1. Ca3RhPd2 (Cmmm): r²SCAN formation energy from the elements -0.54 eV per atom